Compound; Case; Method; Remark; Forward activation barrier from the adsorbed reactant [eV]
the reaction cyclo[C(CC)CHCHC(CO)CHCH]* → cyclo[C(CC)CHCHCCHCH]* + CO* on Ru(10-11); -; r2SCAN+rVV10//rev-vdW-DF2; the same calculation in rev-vdW-DF2 missed its lab check; 1.02
dissociation of adsorbed Mo(CH3C(O)CHC(CH2)O)(acac) into Mo(acac)* and CH3C(O)CHC(CH2)O* on Mo(321); acac: acetylacetonate; r2SCAN+rVV10//rev-vdW-DF2; "the same calculation in rev-vdW-DF2 missed its lab check; the barrier may be too low, as DFT didn't follow the whole path"; 1.80